Simulation summary

Ag4Zn2SnSiO8 (space group P1) by HSE06 -> energy relative to the composition-weighted average of Ag₂ZnSiO₄ and Ag₂ZnSnO₄ in their Pc forms 7.935 meV per atom